Computed values

crystal	space group	case	method	remark	result
ordered Hf0.5Zr0.5O2	Pc, no. 7	point defect C_O, ordered alloy, ground-state structure in each charge state	hybrid DFT (HSE06)	not checked against measurements	lowest principal value of the elastic dipole (positive if it expands the crystal) (charge -2, Fermi level at the valence band top) 4.2 eV; middle principal value of the elastic dipole (positive if it expands the crystal) (charge -2, Fermi level at the valence band top) 14.2 eV; highest principal value of the elastic dipole (positive if it expands the crystal) (charge -2, Fermi level at the valence band top) 15.5 eV
Si(111), with one H on each top Si atom	-	reacted hexafluoroacetylacetone (enol) (turned into C5H3F6O2 (with H from the slab, on Si)), coverage 0.87 per nm²	r2SCAN on r2SCAN+rVV10 geometries	other products may be lower	shift of the vacuum level by the adsorbate (relative to the adsorbate-free surface) 0.73 eV